First-principles data

Br1 Cl3 Cs3 Cu2 I1 (I-4m2); PET-MAD-S 1.6 (machine-learned potential); minimum optical phonon frequency ω_min at the Γ point (imaginary modes negative): -36.79 cm-1
Ag1 Co2 Zr2 (P4/mbm); PBEsol; minimum optical phonon frequency ω_min at the Γ point (imaginary modes negative): 97.99 cm-1
HfWTi2Si4 (Pmm2); r2SCAN; minimum optical phonon frequency ω_min at the Γ point (imaginary modes negative): 41.84 cm-1
Au1 F1 Se1 Sr1 (P4/nmm); LDA; minimum optical phonon frequency ω_min at the Γ point (imaginary modes negative): -71.23 cm-1
Ge2 Se5 (C2/m); PET-OMat-S (machine-learned potential); minimum optical phonon frequency ω_min at the Γ point (imaginary modes negative): -40.31 cm-1
Sr2CaPBi (P4/mmm); SOGGA; minimum optical phonon frequency ω_min at the Γ point (imaginary modes negative): -26.42 cm-1
Ba2 S2 Te2 Zr1 (I4/mmm); PBEsol; minimum optical phonon frequency ω_min at the Γ point (imaginary modes negative): 50.83 cm-1
Cl1 Nd1 S1 (P4/nmm); SevenNet-0 (machine-learned potential); minimum optical phonon frequency ω_min at the Γ point (imaginary modes negative): 52.42 cm-1
Nb8Al (I4/mmm); PET-OMAD-S (machine-learned potential); minimum optical phonon frequency ω_min at the Γ point (imaginary modes negative): 83.07 cm-1
C2H10N2O5 (P21212), at 2 GPa; PET-MAD-S 1.6+D3(BJ) (machine-learned potential); minimum optical phonon frequency ω_min at the Γ point (imaginary modes negative): 69.03 cm-1
Ge1 S1 Se1 Sn1 (Pmmn); PET-OMat-S (machine-learned potential); minimum optical phonon frequency ω_min at the Γ point (imaginary modes negative): -73.90 cm-1
C1 Mo1 N1 Nb1 (P3m1); PET-OMat-S (machine-learned potential); minimum optical phonon frequency ω_min at the Γ point (imaginary modes negative): 116.8 cm-1
scandium antimonide (P4/mmm); r2SCAN; minimum optical phonon frequency ω_min at the Γ point (imaginary modes negative): 108.8 cm-1
Mg2CdZn2Te5 (I-4m2); PET-MAD-S 1.6 (machine-learned potential); minimum optical phonon frequency ω_min at the Γ point (imaginary modes negative): 34.11 cm-1
Cd1 O4 Sn1 Zn2 (P2/m); MACE-MPA-0 (machine-learned potential); minimum optical phonon frequency ω_min at the Γ point (imaginary modes negative): -99.80 cm-1
Ni5 Pd1 (C2/m); MACE-MPA-0 (machine-learned potential); minimum optical phonon frequency ω_min at the Γ point (imaginary modes negative): 114.5 cm-1